At the DD-r²SCAN level, Rh replacing Hf in hafnium zirconate (HfZrO4) (No. 7) (overall spin moment 0 μB when the defect charge is -1, 1 μB when it is -2) (remark: a lower electronic state was found; the host also self-traps holes; such values missed their lab check) shows a vertical PL energy, valence band hole captured by the defect at q = -2 of 2.39 eV and a vertical hole photoionization energy of the defect in charge state -1 of 5.38 eV.
According to DD-r²SCAN, Si on C's site next to interstitial O in 4H-SiC (P63mc) (on the quasi-cubic site of C, net spin 0 μB at charge +2 and 1 μB at charge +1, in a metastable form at charge +2) (remark: one charge is never the lowest (negative U); such values missed their lab check) has a vertical luminescence energy for conduction-band electron capture, initial defect charge +2 of 0.81 eV, a vertical defect-to-conduction-band transition energy, initial charge +1 of 3.30 eV, a vertical PL energy, valence band hole captured by the defect at q = +1 of 0.20 eV and a vertical hole photoionization energy of the defect in charge state +2 of 2.69 eV.
According to DD-r²SCAN, Cu replacing Ti in rutile titanium(IV) oxide (overall spin moment 2 μB when the defect charge is -1, 1 μB when it is -2) (remark: depends on the cell's size; the host also self-traps holes; such values missed their lab check) has a vertical PL energy, valence band hole captured by the defect at q = -2 of 0.33 eV and a vertical hole photoionization energy of the defect in charge state -1 of 1.95 eV.
At the DD-r²SCAN level, Zn replacing Zr in monoclinic zirconium(IV) oxide (overall spin moment 1 μB when the defect charge is -1, 0 μB when it is -2) (remark: one charge is never the lowest (negative U); such values missed their lab check) shows a vertical luminescence energy for conduction-band electron capture, initial defect charge -1 of 3.05 eV and a vertical defect-to-conduction-band transition energy, initial charge -2 of 5.68 eV.